Computed values

rhombohedral Rh<sub>2</sub>O<sub>3</sub> (R-3c), +1% biaxial strain in the (0001) plane by PBE => out-of-plane strain ε<sub>⊥</sub> for the (0001) orientation -1.208 %
trigonal ordered CuIn<sub>0.75</sub>Ga<sub>0.25</sub>O<sub>2</sub> (P-3m1), +1.5% biaxial strain in the (0001) plane by PBEsol => out-of-plane strain ε<sub>⊥</sub> for the (0001) orientation -0.891 %
hexagonal NbTa<sub>2</sub>N<sub>3</sub> (P-6), -1.2% biaxial strain in the (0001) plane by PBE => out-of-plane strain ε<sub>⊥</sub> for the (0001) orientation 0.634 %
trigonal Hf<sub>3</sub>S<sub>4</sub>Se<sub>2</sub> (P-3m1), +0.5% biaxial strain in the (0001) plane by PBE+D3(BJ) => out-of-plane strain ε<sub>⊥</sub> for the (0001) orientation -0.196 %
rhombohedral Mn<sub>4</sub>MgS<sub>6</sub> (R-3), -1.2% biaxial strain in the (0001) plane by PBEsol => out-of-plane strain ε<sub>⊥</sub> for the (0001) orientation 0.260 %
rhombohedral AlYO<sub>3</sub> (R32), -1% biaxial strain in the (0001) plane by r2SCAN => out-of-plane strain ε<sub>⊥</sub> for the (0001) orientation 1.049 %
trigonal InCuSe<sub>2</sub> (P3m1), +1% biaxial strain in the (0001) plane by PBEsol => out-of-plane strain ε<sub>⊥</sub> for the (0001) orientation -0.631 %
Cd2ZnSeTe2 (P3m1), +1.5% biaxial strain in the (0001) plane by PBEsol => out-of-plane strain ε<sub>⊥</sub> for the (0001) orientation -1.152 %
trigonal ordered In<sub>0.25</sub>Ga<sub>0.25</sub>Al<sub>0.5</sub>N (P3m1), +2% biaxial strain in the (0001) plane by PBE => out-of-plane strain ε<sub>⊥</sub> for the (0001) orientation -1.022 %
rhombohedral TiCrCN (R3m), -1% biaxial strain in the (0001) plane by PBEsol => out-of-plane strain ε<sub>⊥</sub> for the (0001) orientation 0.601 %
rhombohedral ordered Ga<sub>0.75</sub>Al<sub>0.25</sub>P<sub>0.75</sub>As<sub>0.25</sub> (R3m), +1% biaxial strain in the (0001) plane by PBEsol => out-of-plane strain ε<sub>⊥</sub> for the (0001) orientation -0.471 %
trigonal ordered HfPtS<sub>0.5</sub>Se<sub>3.5</sub> (P3m1), +1.5% biaxial strain in the (0001) plane by PBE+D3(BJ) => out-of-plane strain ε<sub>⊥</sub> for the (0001) orientation -1.242 %
NiAl7 (P-6m2), +1.5% biaxial strain in the (0001) plane by PBEsol => out-of-plane strain ε<sub>⊥</sub> for the (0001) orientation -0.935 %
2H-GaAgO<sub>2</sub>, -1.2% biaxial strain in the (0001) plane by PBE => out-of-plane strain ε<sub>⊥</sub> for the (0001) orientation 0.428 %
rhombohedral GaBP<sub>2</sub> (R3m), -4.5% biaxial strain in the (0001) plane by r2SCAN => out-of-plane strain ε<sub>⊥</sub> for the (0001) orientation 1.595 %
rhombohedral Ti<sub>4</sub>WC<sub>5</sub> (R-3m), -2.25% biaxial strain in the (0001) plane by PBEsol => out-of-plane strain ε<sub>⊥</sub> for the (0001) orientation 1.411 %